{"formula": "reduced-density amorphous InGaZnO4 (ρ = 4.75 g cm⁻³)", "case": "O atom (neighbours Ga at 1.83 Å (which has 4 O), Zn at 1.98 Å (4 O), In at 2.18 Å (3 O); 3.72 Å from the defect) at an O vacancy (charge 0; the missing O was bonded to 3 In; nearest metals In at 1.9 Å, In at 2.0 Å, In at 3.0 Å, Zn at 3.3 Å and In at 3.6 Å)", "xc": "HSE06 ΔSCF on r²SCAN geometries", "remark": "not checked against measurements; a learned potential made the glass", "ΔBE(O 1s) relative to the O mean in the defect-free film [eV]": -0.58}
{"formula": "dried amorphous SiO2, with strained, exposed Si and 1.4 free OH per nm²", "case": "O atom (in C5H13AlO; bonded to C and Al, and to Si of the surface) of reacted AlMe2(OiPr) (inserted into a surface Si-O bond), coverage 0.69 per nm²", "xc": "r²SCAN ΔSCF on r²SCAN+rVV10 geometries", "remark": "not checked against measurements; one small patch, and a learned potential made the glass; the surface is metastable, as it has a lower form; other products may be lower", "ΔBE(O 1s) vs. O bonded to C and Al in AlMe2(OiPr)(g) [eV]": 2.41, "initial-state part of the O 1s shift (relative to O bonded to C and Al in gaseous AlMe2(OiPr)) [eV]": 3.10, "final-state (screening) part of the O 1s shift (relative to O bonded to C and Al in gaseous AlMe2(OiPr)) [eV]": -0.69}